First-principles data

Formula; Space group; System; Method; Remark; Result
NbInSr2O6(10-1) surface; #14; O termination above O and O, from the bulk band edges; DFT (r2SCAN); -; ionization potential 6.64 eV
NbO2; P21/c; -; DFT (r2SCAN); -; minimum Nb–O interatomic distance 1.92 Å
VMg4N4(010) surface; #2; Mg termination above Mg and 2 N, from the bulk band edges; hybrid DFT (HSE06); -; ionization potential 4.53 eV
Sr2TeF2; I4/mmm; F vacancy, in the growth that favours it most; r²SCAN with HSE06 band edges; -; "formation energy (charge +1, Fermi level at VBM) -1.04 eV; formation energy (charge 0, Fermi level at VBM) 0.46 eV; formation energy (charge -1, Fermi level at VBM) 3.38 eV"
tetragonal TiSrO3; -; chromium hopping between interstitial positions, q=+2, unpaired electrons: 4; DFT (r2SCAN); "The search reached its limit of time before it had tried every likely hop, so a lower path is likelier than usual; The lowest form's or the saddle's largest moves, in the smaller cell and then in HSE06, add up to over 0.8 Å, so HSE06's value is less sure"; migration energy (Em) for three-dimensional transport 1.55 eV
baddeleyite-type HfO2; -; niobium replacing hafnium (Nb_Hf); PBE0; -; "trap level Et − Ev (+/0) 4.13 eV; acceptor ionization energy (0/−) 4.90 eV"
GaInO3; #148; gallium-on-indium antisite (Ga_In), growth conditions most conducive to defect formation; r²SCAN with HSE06 band edges; -; formation energy for EF in the middle of the band gap 0.18 eV
Sr2CaSbN; P4/mmm; (001) surface, ending in half a plane of Sr2N over CaSb; r²SCAN+rVV10; -; direction-averaged surface stress (tensile positive) 0.9 N/m
monoclinic ZrO2; P21/c; N on O's site next to a vacancy of O; DFT (r2SCAN); -; "association energy (N_O^2+ + V_O^2+ ⇌ (N_O-V_O)^4+, > 0 is attractive) -0.29 eV; association energy (N_O^- + V_O^2+ ⇌ (N_O-V_O)^+, > 0 is attractive) 0.81 eV; association energy (N_O^- + V_O^+ ⇌ (N_O-V_O)^0, > 0 is attractive) 0.47 eV; association energy (N_O^- + V_O^0 ⇌ (N_O-V_O)^-, > 0 is attractive) 0.14 eV"
Hg2AsO4F; #15; hydrogen at an interstitial site (H_i), in equilibrium with the competing phases the host would decompose into; r²SCAN with HSE06 band edges; -; formation energy for EF in the middle of the band gap -0.08 eV
La2O3; P-3m1; S migration by the interstitial mechanism, hexagonal, charge +2; hybrid DFT (HSE06); -; energy barrier for migration within the (0 0 1) plane 1.19 eV
C9H4MnN2O4; P21/c; (001) surface, ending in H (out of CH2) over N (out of NH), C, H (out of NH), C, N, CH (out of CH2) and C, from the bulk band edges; r²SCAN+rVV10; -; electron affinity χ 3.58 eV